Calculated properties

We ran PBEsol on HSE06 geometries on the vacancy–F complex (V_{Si}–F_{i}) in 4H-SiC (space group P63mc) (4H polytype, charge -2, spin 1/2, on the quasi-cubic site of Si, about Cs symmetry, nucleus: C with 3 Si at 1.82 to 1.83 Å, with the most spin) and found that its ¹³C Fermi contact term a is 61.3 MHz, its axial component b of the carbon-13 hyperfine tensor (A∥ = a + 2b) is 46.9 MHz and its net spin within the atom's Voronoi cell is 0.514 electrons.
When the nitrogen-vacancy (NV) center (N_{C}–V_{C}) in cubic diamond (C) (charge -1, spin 1, about C3v symmetry, nucleus: C with 4 C at 1.53 to 1.55 Å, 2.44 Å from the atom with the most spin, mean of 3 alike) is calculated with DD-PBE0 on HSE06 geometries, the ¹³C Fermi contact term a is 13.6 MHz, the axial component b of the carbon-13 hyperfine tensor (A∥ = a + 2b) is 1.79 MHz and the net spin within the atom's Voronoi cell is 0.027 electrons.